{"compound": "Mg2SnBi", "space_group": "P1", "method": "r²SCAN+rVV10", "occupation n_6p per Bi atom": 4.5, "centre of gravity of the occupied Bi 6p states with respect to the Fermi energy [eV]": -2.70}
{"compound": "ZrPtGe", "space_group": "F4̄3m, no. 216", "method": "HSE", "calculated VBM–CBM gap [eV]": 1.57}
{"compound": "La₂AlSb₄", "space_group": "P4̄m2, no. 115", "system": "121Sb Mössbauer spectrum", "method": "r²SCAN+rVV10", "average isomer shift relative to InSb [mm/s]": 0.05}
{"compound": "RuCuZn", "space_group": "P4/nmm, no. 129", "method": "r²SCAN", "4d-projected local density of states at the Fermi level per eV per ruthenium atom": 0.96, "3d-projected local density of states at the Fermi level per eV per copper atom": 0.087, "3d-projected local density of states at the Fermi level per eV per zinc atom": 0.014}
{"compound": "Mg₂Zn₃Ga", "space_group": "Cm, no. 8", "method": "r²SCAN", "mean atomic volume [Å3/atom]": 17.1}
{"compound": "SrZn₃Al₄", "space_group": "P4/mmm, no. 123", "method": "r²SCAN", "density of states at the Fermi level [per eV per atom]": 0.25}
{"compound": "Cs₂TcBrCl₅", "space_group": "I4mm, no. 107", "method": "HSE", "calculated lowest direct bandgap [eV]": 3.22}
{"compound": "TlPb2Br5", "space_group": "I4/mcm", "method": "r²SCAN+rVV10", "hole effective mass in the ab plane [mₑ]": 1.2, "c-axis hole effective mass [mₑ]": 1.2}